First-principles data

## Cu1 Rh1 [P-6m2]
DFT-r2SCAN results
density of states within about 0.2 eV of the Fermi level: 0.987 states/eV per atom
mean Fermi velocity: 3.807 10⁵ m/s
spin polarisation near the Fermi level: -47.23 %
largest spin moment on one atom: 0.580 μB

## LuYCo4 [F-43m], -2% uniaxial strain along [110]
DFT-PBE results
density: 9.257 g/cm³
mean distance to the nearest neighbour: 2.627 Å
shortest distance from Y to its first shell of neighbours: 2.912 Å
longest distance from Y to its first shell of neighbours: 3.089 Å
mean transverse strain: 0.793 %